First-principles data

Calculations on ordered Hf0.25Zr0.75 [Pmm2] with DFT-LDA (remark: doubtful: it includes the strain energy of another functional's geometry) yield a formation energy of 0.0 eV per atom.